DFT results

formula & system & theory & elastic strain energy [meV per atom] & longitudinal stress in uniaxial tension (+) or compression (−) [GPa] \\
\hline
cubic antiperovskite Ba$_3$NAs & ε_[111] = +1%, uniaxial & PBEsol & 0.522 & 0.598 \\